DFT results

Q: What does rev-vdW-DF2 give for an ordered monolayer of the amine C6H7N (R-NH2 → RNH2*, R = phenyl) on clean monoclinic ZrO2(001) (molecules packed at 3.73 per nm², 1 to a cell) (remark: this kind of calculation missed its lab check)?
A: The z_max(molecules) − z_max(uncoated surface), excluding H atoms is 4.6 Å.

Task: estimate the DFT-HSE06 result for Pt on Si's site next to Zn on Si's site in diamond cubic Si in Fd-3m (charge -1, spin 1/2, about Cs symmetry, nucleus: Si with 4 Si at 2.36 Å, 5.99 Å from the atom with the most spin, mean of 2 alike) (remark: sensitive to the k-mesh; the isotropic part lacks core polarization).
Answer: smallest-magnitude principal value of the ²⁹Si hyperfine tensor -14.9 MHz, intermediate-magnitude principal value of the ²⁹Si hyperfine tensor -15.3 MHz and ²⁹Si HF tensor principal value A_ii (largest in magnitude) -21.6 MHz

Q: What does ωB97M-V//ωB97X-D3(BJ) give for the protonolysis reaction AlF3(g) + CH3SH(g) → Al(CH3S)F2(g) + HF(g)?
A: The enthalpy of reaction at 298 K is 72.8 kJ/mol, the free enthalpy of reaction Δ_rG at 100 °C and 1 bar is 74.5 kJ/mol, the free enthalpy of reaction Δ_rG at 200 °C and 1 bar is 75.5 kJ/mol, the free enthalpy of reaction Δ_rG at 300 °C and 1 bar is 76.4 kJ/mol and the free enthalpy of reaction Δ_rG at 400 °C and 1 bar is 77.3 kJ/mol.

Task: estimate the RPBE//rev-vdW-DF2 result for chd adsorbed on Ru(0001) precovered with 1.9 (Cp) per nm² (1.59 nm² cell, chd: 1,3-cyclohexadiene) (remark: the same calculation in rev-vdW-DF2 missed its lab check on clean surfaces; the clean surface's cell may differ in width).
Answer: change in adsorption energy relative to the clean surface (positive = weaker binding) 0.65 eV

Q: What does HISS give for O interstitial near the o-Hf0.5Zr0.5O2(100)/a-Al2O3 interface (4.1 Å into the amorphous Al2O3 from interface 1, bonded to 3 Al at charge 0, bonded to 3 Al at charge -2, Fermi level at the VBM of orthorhombic Hf0.5Zr0.5O2, against O2 molecules) (remark: one site in one model; its depth differs with its charge; not checked against measurements)?
A: The formation energy (q = -1) is 4.38 eV.

Task: estimate the RPBE//rev-vdW-DF2 result for atomic Al adsorbed on Al/Rh-terminated RhAl(110) precovered with 4.0 Cl per nm² (surface cell area 1.01 nm²) (remark: the same calculation in rev-vdW-DF2 missed its lab check on clean surfaces; the layer rearranges into a higher form than its reference, and a lower one may exist; an adsorbed state may be short-lived).
Answer: E_form relative to bulk Al -0.03 eV and change in adsorption energy relative to the clean surface (positive = weaker binding) 0.34 eV

Task: estimate the ωB97M-V/SMD//B3LYP-D4 result for the aqueous reaction Si(OH)3-OH + HF2⁻ (Si–O bond scission) (2 extra explicit H2O, [etchant] = 1 M, associative pathway) (remark: this method missed its lab check; the change with temperature is unreliable).
Answer: Gibbs free energy of activation ΔG‡ at 80 °C for the greatest climb from the reactants or any previously reached minimum 51.2 kJ/mol and log10 of the Eyring rate constant per bond (s⁻¹) at 80 °C and 1 M etchant 5.3

Q: What does rev-vdW-DF2//r²SCAN+rVV10 give for the ligand transfer F* + HCl → Cl* + HF, which hands Cl to a top Y atom (originally bonded to 8 F) on (010)-oriented YF3 surface (1.66 nm² surface cell) (remark: not checked against measurements)?
A: The E(most strongly bound state found) − E(separated reactants) is -0.64 eV and the ΔE_reaction, most strongly bound state found to noninteracting products is 0.81 eV.

Q: What does optB88-vdW//rev-vdW-DF2 give for SiH3N(CH3)2 adsorbed on Si-terminated TaSi2(10-12) with 11.8 × 10¹⁴ atoms/cm² of predeposited Si (surface cell area 1.53 nm²) (remark: the same calculation in rev-vdW-DF2 missed its lab check on clean surfaces)?
A: The chemisorption or physisorption energy (negative if bound) is -1.10 eV.

Task: estimate the PBE0-D3(BJ)//ωB97X-D3(BJ) result for the reactant complex of the gas-phase abstraction MoH2(EtCp)2 + CH3 → MoH(EtCp)2 + CH4 (S = 1/2) (remark: not checked against measurements).
Answer: enthalpy at 298 K with respect to the infinitely separated reactants -2.3 kJ/mol

Task: estimate the rev-vdW-DF2//r²SCAN+rVV10 result for the reaction H(g) → H(surface) on InP (110) surface, bare before adsorption, with 10.9 × 10¹⁴ H atoms/cm² adsorbed (1.47 nm² surface cell) (remark: r2SCAN+rVV10 missed its lab check on metals; a rebuilt layer, which a real surface needn't reach).
Answer: mean energy change of the reaction on going from zero to this coverage -2.48 eV

Task: estimate the r²SCAN on r²SCAN+rVV10 geometries result for the adsorbed product of the step Ge-H* + SiH3(NiPr2) → Ge-SiH3* + HNiPr2 on Ge(100)-(2×1), with one H on each dimer atom (coverage 0.78 per nm²) (remark: the product may have lower forms).
Answer: adsorption-induced vacuum level shift ΔE_vac (relative to the surface without adsorbate) -0.02 eV

Task: estimate the RPBE//r²SCAN+rVV10 result for the etch step (*NH)3SiF + HF(g) + HF(g) → (*NH)2SiF2 + *NH2 + HF(g) (HF breaking the Si-N back bond, with a second HF as the proton's relay; NH in place of three of the site's O neighbours) on α-cristobalite SiO2(101) with 4.9 Q3 silanols per nm² (1.63 nm² surface cell) (remark: r2SCAN+rVV10 missed its lab check on barriers; a higher saddle may lie on the way; the saddle covers only a later part of the step).
Answer: E(TS) − E(adsorbed state) 0.58 eV and transition-state energy relative to the separated reactants 0.05 eV

Q: What does DFT-r2SCAN give for S_O-Li_Ga in monoclinic Ga2O3 (defect charge +2, 6-fold Ga site (Ga–O 1.94–2.07 Å) and 4-fold O site (O–Ga 1.87–2.07 Å)) (remark: such values missed their lab check, which had only other elements)?
A: The initial-state chemical shift of the gallium 2p binding energy for one atom 2.8 Å from the centre of the defect, referenced to the perfect lattice is 0.99 eV, the initial-state chemical shift of the gallium 2p binding energy for one atom 2.9 Å from the centre of the defect, referenced to the perfect lattice is 0.99 eV, the initial-state chemical shift of the gallium 2p binding energy for one atom 3.1 Å from the centre of the defect, referenced to the perfect lattice is 0.99 eV, the initial-state Ga 2p core-level binding-energy shift relative to the perfect crystal, averaged over 2 atoms 3.6 Å from the defect center is 0.61 eV, the initial-state chemical shift of the gallium 2p binding energy for one atom 3.7 Å from the centre of the defect, referenced to the perfect lattice is 1.04 eV and the initial-state chemical shift of the gallium 2p binding energy for one atom 3.8 Å from the centre of the defect, referenced to the perfect lattice is 1.03 eV.

Task: estimate the DFT-HSE06 result for V_N-In_Ga in α-GaN (charge 0, spin 1/2, about Cs symmetry, nucleus: N with 4 Ga at 1.93 to 1.95 Å, 1.95 Å from the atom with the most spin).
Answer: ¹⁴N HFC principal value A_ii (lowest in magnitude) 32.8 MHz, nitrogen-14 hyperfine interaction tensor eigenvalue with the middle absolute value 32.9 MHz, ¹⁴N hyperfine A-tensor eigenvalue with the largest absolute value 44.6 MHz and part of the ¹⁴N hyperfine constant a_iso due to core-electron spin polarization -3.39 MHz

Q: What does HSE06 ΔSCF on r²SCAN geometries give for Cu_i-N_O in sapphire (Al2O3) (charge 0, atom: Al with 5 O at 1.83 to 2.17 Å and 1 N at 1.85 Å, 1.9 Å from the defect) (remark: such values missed their lab check, which had only other elements)?
A: The Al 2p core-level shift (CLS) referenced to the ideal bulk crystal is -0.52 eV.